DFT results

HSE06 ΔSCF on r2SCAN+rVV10 geometries run on dried amorphous SiO2 substrate with exposed, strained silicon sites and 1.4 × 10¹⁴ free OH groups per cm², C atom (bonded to 3 H and C; 3.8 Å above the adsorbate-free surface's top heavy atom; one of 2 alike) of intact adsorbed SiH2(NEt2)2, adsorbate coverage of 0.69 per nm² (remark: not checked against measurements; one small patch, and a learned potential made the glass; the surface is metastable, as it has a lower form; at best metastable, as a reacted form is lower) finished: core-level C 1s binding-energy shift relative to C bonded to 3 H and C in gaseous SiH2(NEt2)2 = 1.07 eV